Calculated properties

hydroxylated α-Al2O3(0001), with 15.3 bridging OH per nm², band of the bend of OH bonded to two Al (the 2nd highest in wavenumber of 3 such; one mode per cell) at the reacting site before the step O-H* + MoOCl4 → O-MoOCl3* + HCl, 1.4 nm² cell by r2SCAN+rVV10 (remark: such values missed their lab check in r2SCAN+rVV10; less sure, as it couples to atoms that were held) => harmonic vibrational wavenumber ν̃ 807 cm⁻¹, harmonic band position after H → D exchange 636 cm⁻¹
tetragonal rutile SnO$_2$, oxygen-site vacancy complexed with a hydrogen interstitial, charge +1, C2v symmetry, local vibrational mode: the 2nd highest of 3 by RPBE at r2SCAN's lattice (remark: the H fills the vacancy) => ω$_{harm}$ 884 cm⁻¹
InP, nitrogen atom occupying a phosphorus lattice site complexed with an oxygen atom occupying a phosphorus lattice site, charge 0, Cs symmetry, local vibrational mode: the 2nd highest of 6 by r²SCAN => ω$_{harm}$ 444 cm⁻¹, vibrational wavenumber in the harmonic approximation using a cell with 64 sites and a single k point 443 cm⁻¹, harmonic vibrational frequency with the defect's ¹⁴N replaced by ¹⁵N 430 cm⁻¹
beta-Si3N4 (P63/m), Si on N's site next to interstitial H, charge 0, C1 but nearly Cs symmetry, local vibrational mode: the 2nd highest of 2, a bend or wag of H across its bond to Si, in a phonon gap by RPBE at r2SCAN's lattice (remark: its lab check passed, but had no case like this) => ω$_{harm}$ 794 cm⁻¹
2H-MoS$_2$, oxygen atom occupying a sulfur lattice site complexed with a tungsten atom occupying a molybdenum lattice site, 2H polytype, at the measured lattice, charge 0, Cs symmetry, local vibrational mode: the 3rd highest of 3 by r²SCAN (remark: may lie within the host's longitudinal optical band) => ω$_{harm}$ 483 cm⁻¹
Si(001)-2×1 with all other surface sites capped by H, band of the Ge-H stretch of GeH bonded to Ge and two Si (2 modes per cell) at the reacting site after the step Cl* + H* → HCl(g) (with one atom from each of two neighbouring top atoms that aren't dimerised (GeH-Cl and GeH-H); each site atom also has an outer H), 2.4 nm² cell by PBEsol (remark: the product may have lower forms) => harmonic freq. (intensity-weighted avg.) 2013 cm⁻¹
hydroxylated monoclinic HfO2(-111), with 2.3 terminal OH and 2.3 bridging OH per nm², loss peak (mostly the O-H stretch of OH bonded to Hf) in the infrared difference spectrum (after less before, reacting groups only, field normal to the surface, 20 cm-1 line width) of the step O-H* + SiMe2(NMe2)2 → O-SiMe2(NMe2)* + HNMe2, 1.3 nm² cell by r2SCAN+rVV10 (remark: such values missed their lab check in r2SCAN+rVV10; the product may have lower forms) => harmonic vibrational wavenumber ν̃ 3809 cm⁻¹
Q³ α-cristobalite SiO$_2$(101) surface (4.9 SiOH nm⁻²), band of the O-H stretch of weakly hydrogen-bonded OH bonded to Si (2 modes per cell) at the reacting site before the step O-H* + Mo(NtBu)2(NMe2)2 → O-Mo(NtBu)2(NMe2)* + HNMe2, 1.6 nm² cell by r2SCAN+rVV10 (remark: such values missed their lab check in r2SCAN+rVV10) => harmonic freq. (intensity-weighted avg.) 3697 cm⁻¹, harmonic band position after H → D exchange 2693 cm⁻¹
4H-SiC (P6$_3$mc), boron atom occupying a silicon lattice site complexed with a fluorine atom occupying a carbon lattice site, 4H polytype, charge 0, Cs symmetry, local vibrational mode: the highest of 2, mostly of atoms other than the defect's B and F, in a phonon gap by r²SCAN (remark: its lab check passed, but had no case like this) => ω$_{harm}$ 719 cm⁻¹, harmonic vibrational frequency with the defect's ¹¹B replaced by ¹⁰B 720 cm⁻¹, harmonic vibrational frequency with carbon-13 substituted for carbon-12 at a neighbouring site 1.66 Å from the defect's boron atom 705 cm⁻¹
gaseous BOI⁻, doublet, anion of: iodooxoboron by ωB97X-D3(BJ) => harmonic wavenumber of normal mode 1 of 3 in order of increasing frequency 146 cm⁻¹, harmonic wavenumber of normal mode 2 of 3 in order of increasing frequency 385 cm⁻¹, harmonic wavenumber of normal mode 3 of 3 in order of increasing frequency 1769 cm⁻¹
2H-WSe$_2$ (P6$_3$/mmc), nitrogen atom occupying a selenium lattice site complexed with a hydrogen interstitial, 2H polytype, at the measured lattice, charge 0, C3v symmetry, local vibrational mode: the highest of 5, mainly a stretch of N-H by HSE06 => ω$_{harm}$ 3522 cm⁻¹
Si0.5Ge0.5(100)-(2×1), with one H on each dimer atom, band of the Ge-H stretch of GeH bonded to Ge and two Si (one mode per cell) at the reacting site after the step Si-H* + MoO2Cl2 → Si-MoO2Cl* + HCl, 1.2 nm² cell by rev-vdW-DF2 (remark: one random arrangement of the alloy; the product may have lower forms) => harmonic vibrational wavenumber ν̃ 2014 cm⁻¹
GaN(0001) slab with its topmost Ga atoms present as 75% Ga–OH and 25% Ga–H$_2$O, band of the scissor of OH2 bonded to Ga (the higher in wavenumber of 2 such; one mode per cell), 1.0 nm² cell by rev-vdW-DF2 (remark: the slab has an unscreened polarization field) => harmonic vibrational wavenumber ν̃ 1532 cm⁻¹
hydroxylated tetragonal SrTiO3(001), SrO-ended, with 3.3 OH that bridge two Sr and 3.3 lattice OH per nm², band of the skeletal bend at OH bonded to two Sr and Ti (mixed with the skeletal bend at OH bonded to two Sr; 3 modes per cell), 1.2 nm² cell by PBEsol (remark: such values missed their lab check in r2SCAN+rVV10; the real surface's full reconstruction is left out; less sure, as it couples to atoms that were held) => harmonic freq. (intensity-weighted avg.) 488 cm⁻¹
otherwise H-covered Ge(001)-2×1, band of the antisymmetric Si-H stretch of SiH3 bonded to Ge (4 modes per cell) at the reacting site after the step Si2H6(g) → SiH3* + SiH3* (at the two atoms of one dimer (bare Ge and bare Ge)), 2.6 nm² cell by rev-vdW-DF2 (remark: the product may have lower forms) => harmonic freq. (intensity-weighted avg.) 2145 cm⁻¹
gaseous AlClBr2⁺, doublet, cation of: dibromochloroaluminium by ωB97X-D3(BJ) => harmonic wavenumber of normal mode 1 of 6 in order of increasing frequency 92 cm⁻¹, harmonic wavenumber of normal mode 2 of 6 in order of increasing frequency 132 cm⁻¹, harmonic wavenumber of normal mode 3 of 6 in order of increasing frequency 140 cm⁻¹, harmonic wavenumber of normal mode 4 of 6 in order of increasing frequency 305 cm⁻¹, harmonic wavenumber of normal mode 5 of 6 in order of increasing frequency 334 cm⁻¹, harmonic wavenumber of normal mode 6 of 6 in order of increasing frequency 712 cm⁻¹
gaseous NbBr3, name: niobium tribromide by ωB97X-D3(BJ) => harmonic wavenumber of normal mode 1 of 6 in order of increasing frequency 28 cm⁻¹, harmonic wavenumber of normal mode 2 of 6 in order of increasing frequency 54 cm⁻¹, harmonic wavenumber of normal mode 3 of 6 in order of increasing frequency 64 cm⁻¹, harmonic wavenumber of normal mode 4 of 6 in order of increasing frequency 239 cm⁻¹, harmonic wavenumber of normal mode 5 of 6 in order of increasing frequency 292 cm⁻¹, harmonic wavenumber of normal mode 6 of 6 in order of increasing frequency 353 cm⁻¹
bare Ru(0001), band of the in-plane vibration of H bonded to three Ru (the higher in wavenumber of 2 such; one mode per cell) at the reacting site before the step Me* + H* → CH4 (earlier: CH4 dissociates at a bond to H), 1.0 nm² cell by PBEsol (remark: such values missed their lab check in r2SCAN+rVV10) => harmonic vibrational wavenumber ν̃ 915 cm⁻¹
ordered Hf$_{0.5}$Zr$_{0.5}$O$_2$ (Pc), carbon atom occupying an oxygen lattice site complexed with a carbon atom occupying an oxygen lattice site, polar orthorhombic phase, Hf and Zr in alternate (001) planes, charge 0, at a 4-fold site of O, C1 symmetry, local vibrational mode: the only one, mainly a stretch of C-C by RPBE at r2SCAN's lattice (remark: its lab check passed, but had no case like this) => ω$_{harm}$ 1378 cm⁻¹
AlN(0001) slab with its topmost Al atoms present as 75% Al–NH$_2$ and 25% Al–NH$_3$, band of the torsion of NH2 bonded to Al (mixed with the wag of NH2 bonded to Al; the lower in wavenumber of 2 such; one mode per cell), 1.0 nm² cell by r2SCAN+rVV10 (remark: the slab has an unscreened polarization field) => harmonic vibrational wavenumber ν̃ 556 cm⁻¹, harmonic band position after H → D exchange 408 cm⁻¹
bare Al(111), band of the Al-Cl stretch of Cl bonded to Al and Mo (mixed with the motion of the slab's own bonds; 3 modes per cell) at the reacting site after the step MoOCl4 → MoOCl3* + Cl*, 1.1 nm² cell by PBEsol (remark: such values missed their lab check in r2SCAN+rVV10; the product may have lower forms) => harmonic freq. (intensity-weighted avg.) 315 cm⁻¹
bixbyite In$_2$O$_3$(111) hydroxylated to 3.4 bridging OH groups per nm², band of the bend of OH bonded to three In (the lower in wavenumber of 2 such; one mode per cell) at the reacting site after the step O-H* + MoO2Cl2 → O-MoO2Cl* + HCl, 1.8 nm² cell by r2SCAN+rVV10 (remark: such values missed their lab check in r2SCAN+rVV10; the product may have lower forms) => harmonic vibrational wavenumber ν̃ 573 cm⁻¹, harmonic band position after H → D exchange 442 cm⁻¹
hydroxylated monoclinic ZrO$_2$($\bar{1}$11) slab carrying 4.5 bridging OH groups per square nanometer, gain peak (mostly the O-H stretch of OH bonded to two Zr; the higher in wavenumber of 2 such) in the infrared difference spectrum (after less before, reacting groups only, field normal to the surface, 20 cm-1 line width) of the step O-H* + HfCl4 → O-HfCl3* + HCl, 1.3 nm² cell by r2SCAN+rVV10 (remark: such values missed their lab check in r2SCAN+rVV10; the product may have lower forms) => harmonic vibrational wavenumber ν̃ 3762 cm⁻¹
2H-WS2 (P63/mmc), C on S's site, 2H polytype, at the measured lattice, charge 0, C3v symmetry, local vibrational mode: the highest of 2, 2-fold degenerate by RPBE => ω$_{harm}$ 650 cm⁻¹
gaseous ICl3, name: iodine trichloride by ωB97X-D3(BJ) => harmonic wavenumber of normal mode 1 of 6 in order of increasing frequency 116 cm⁻¹, harmonic wavenumber of normal mode 2 of 6 in order of increasing frequency 122 cm⁻¹, harmonic wavenumber of normal mode 3 of 6 in order of increasing frequency 174 cm⁻¹, harmonic wavenumber of normal mode 4 of 6 in order of increasing frequency 316 cm⁻¹, harmonic wavenumber of normal mode 5 of 6 in order of increasing frequency 339 cm⁻¹, harmonic wavenumber of normal mode 6 of 6 in order of increasing frequency 409 cm⁻¹